First-principles data

1. trigonal BaMgAsH in P3m1, no. 156, (112̄0) slab, d_slab = 6.8 Å: TASK CBM depth below vacuum 1.06 eV
2. Ti4FeZn in P4/mmm, (110) surface, 10.4 Å film: LDA (remark: doubtful: it includes the strain energy of another functional's geometry) surface energy 2.26 J m-2
3. monoclinic Sr₂Ag₂ZrSe₄S in Cm, no. 8: HSE06 ΔH_f -1.41 eV per atom
4. Hg2SnGeAs4 in I-4, neutral Hg-on-As antisite, 32-atom cell, from the pure elements: TPSS (remark: doubtful: it includes the strain energy of another functional's geometry) energy of formation 0.97 eV
5. monoclinic manganese iridium silicide (MnIrSi₂) in C2/m, no. 12: BEEF-vdW V/N 12.2 Å3/atom
6. Hf4ZnAlN2 in P-6m2: PET-OMat-S (machine-learned potential) ΔH_f -1.04 eV per atom
7. Hf3NbMo2N6 in R3, W substituting for Nb, 1 in 4: PBEsol substitutional energy 1.40 eV
8. tetragonal intermetallic VGa₃ in I4/mmm, no. 139, Hg on the Ga site (site 2 of 2), 1 in every 27 substituted: SevenNet-l3i5 (machine-learned potential) substitutional energy 1.18 eV
9. orthorhombic intermetallic TiW₂MoAl₁₂ in Pmm2, no. 25, neutral Mo on the W site (site 2 of 2), pure-element reservoirs, 32-atom supercell: r2SCAN energy of formation -0.69 eV
10. trigonal hafnium platinum germanide (HfPtGe) in P31m, no. 157, neutral interstitial H atom, 27-site supercell: revTPSS DOS within ~0.4 eV of E_F 0.339 states/eV per atom
11. BaCa3La2Nb2O12 in Pm: r2SCAN (remark: doubtful: the cell and its end members may not have kept one structure) alloy formation enthalpy from the C2/m parent compounds Ba₂LaNbO₆ and Ca₂LaNbO₆ 18.55 meV atom⁻¹
12. orthorhombic titanium niobium silicide (TiNb₂Si₆) in C222, no. 21, Al on the Si site (next to 4 Nb, 9 Si and 1 Ti), 1 in every 24 substituted: PBEsol DOS within ~0.4 eV of E_F 0.289 states/eV per atom